First-principles data

LAK on r2SCAN geometries predicts that an O atom (bonded to 2 Ga and 1 Zn; 2.70 Å from the defect) at interstitial H (charge -1; as a hydroxyl; nearest metals Ga at 2.4 Å, In at 2.6 Å, Ga at 2.7 Å, Ga at 2.9 Å and Zn at 3.1 Å) in amorphous InGaZnO4 (cooled at 3 K/ps) (remark: such values missed their lab check; a learned potential made the glass; metals trap two of the electrons, and in HSE06 such forms are almost never as stable as charge +1) has a quadrupole coupling C_Q of ¹⁷O of -5.18 MHz.

DLPNO-CCSD(T)/CBS//B3LYP-D4 plus ωB97M-V/SMD solvation with no outer waters and a literature proton hydration energy predicts that the half-reaction [Ge(OH)3(H2O)2]⁺(aq) + 2 e⁻ → [Ge(OH)3]⁻(aq) + 2 H2O (remark: the same calculation in ωB97M-V/SMD missed its lab check; the method's mean absolute error on like measurements is 0.29 V) has a standard reduction potential vs SHE of -0.18 V.

LAK on r2SCAN geometries predicts that an O atom (bonded to 4 In; 3.42 Å from the defect) at an O vacancy (charge +2; the missing O was bonded to 4 In; nearest metals In at 2.3 Å, In at 2.4 Å, In at 2.5 Å, In at 2.6 Å and In at 3.6 Å) in amorphous multicomponent oxide with In, Ga and Zn cations in a mole ratio of 3:1:1 (remark: such values missed their lab check; a learned potential made the glass) has a quadrupole coupling C_Q of ¹⁷O of 2.71 MHz.

optB86b-vdW predicts that an antiparallel bilayer of MoSi2N4 sliding from AbBcBbA BaAcAaB to AbBcBbA CbBaBbC stacking (stacking listed bottom to top, anions in uppercase) (remark: not checked against measurements; sensitive to the choice of valence shells) has an interlayer binding energy (in AbBcBbA BaAcAaB stacking) of 29.26 meV/Å², a sliding barrier (out of AbBcBbA BaAcAaB stacking) of 38.43 meV per unit cell, a sliding barrier per area (out of AbBcBbA BaAcAaB stacking) of 5.266 meV/Å², a sliding barrier (out of AbBcBbA CbBaBbC stacking) of 0.64 meV per unit cell and a peak interlayer shear stress (out of AbBcBbA BaAcAaB stacking) of 1096 MPa.

r2SCAN-D4//ωB97X-D3(BJ) gives the gas-phase electron-impact dissociative ionization e + SeO(OH)2 → Se(OH)2⁺ + O + 2e (remark: not checked against measurements) a thermochemical threshold energy at 0 K of 12.90 eV.

r2SCAN with HSE06 band edges predicts that oxygen-site selenium (Se_O) in rutile titanium dioxide in P4_2/mnm, #136 (remark: an unsure finite-size correction; the host's gap is unsure) has a transition level above valence band (+6/+4) of 2.03 eV and a transition level below conduction band (+6/+4) of 1.34 eV.

optB88-vdW//rev-vdW-DF2 predicts that the reaction Ru(tmm)(CO)3(g) → Ru(s) + 2 C2H2(g) + 3 CO(g) + H2(g) (tmm: trimethylenemethane) (remark: this method missed its lab check, putting depositions too far uphill) has an electronic reaction energy of 6.82 eV, a reaction free energy with each gas at 1 bar (200 °C) of 2.74 eV, a reaction free energy with each gas at 1 bar (300 °C) of 2.00 eV and a reaction free energy with each gas at 1 bar (400 °C) of 1.26 eV.

RPBE gives the Σ3 (112)[1-10] symmetric tilt grain boundary in fluorite CoSi2 (remark: not checked against measurements; may include another fault beside the boundary; a lower structure may exist) a grain boundary energy of 0.570 J/m².